* orthorhombic MoSiO₅ (space group Pnma): r²SCAN+U+rVV10 D_calc 3.79 g/cm3, signed distance to the hull of all other phases (positive above) 66 meV/atom
* monoclinic Cu₂Ta₄O₁₁ (space group P2₁/c): r2SCAN meta-GGA magnetization M 0.00 μ_B/atom
* Ti4Ni5Sb5 (space group I-4), (210) surface, no spin: r2SCAN meta-GGA electron work function 4.27 eV
* Ta2Mo3Te10 (space group C2/m): r²SCAN+D4 V/N 26.5 Å3/atom
* rhombohedral Sc₂HgB₃ (space group R3̄m): r2SCAN meta-GGA magnetization M 0.00 μ_B/atom
* Mg3MnO5 (space group C2/m): HSE06 hybrid DFT computed Eg^dir 4.07 eV, D_calc 3.87 g/cm3, signed distance to the hull of all other phases (positive above) 40 meV/atom
* tetragonal MgRuSi (space group P4/nmm), (001) slab, sites: 2: RPA, on RPBE's structures H adsorption energy (RPA) -0.38 eV, CO adsorption energy (RPA) -0.48 eV, atomic hydrogen adsorption energy minus CO adsorption energy within the random-phase approximation (RPA) 0.11 eV
* rhombohedral Ca₆La₁₄BeSn₇O₄₂ (space group R3): r2SCAN meta-GGA magnetization M 0.00 μ_B/atom
* hexagonal CaZnC₄ (space group P6/mmm): r²SCAN+rVV10 formation energy -0.08 eV/atom
* orthorhombic BaY₂S₄ (space group Pnma): r²SCAN+rVV10 V/N 25.5 Å3/atom
* In4SnBi2Te (space group P-42m): r²SCAN+rVV10 bulk elastic modulus 38 GPa
* monoclinic ScZr₃C₃ (space group Cm): r²SCAN+rVV10 shear modulus G 122 GPa, modulus of elasticity 292 GPa
* cubic K₇LiSi₈ (space group Pa3̄): the study of doping limits (r²SCAN+rVV10, against HSE06's band edges) Fermi-level limit for hole doping, measured upward from the top of the valence band 0.41 eV, CBM energy minus n-type Fermi-level pinning energy -0.13 eV, doping limit (lesser of n-type and p-type) -0.13 eV
* Rb3(SH)2(SeH) (space group P21/c): derived from HSE06, and from the study of self-trapping (r²SCAN+rVV10, with the carrier's self-interaction removed), with any spin-orbit correction computed separation of the self-trapped hole level from the CBM (any SOC correction included in the gap) 1.81 eV
* rhombohedral ScInSe₃ (space group R3m), (112̄0) slab: r²SCAN+rVV10 surface energy per unit area 0.77 J m-2
* Ga2AlTe3 (space group C2/m): r²SCAN+rVV10 formation energy -0.43 eV/atom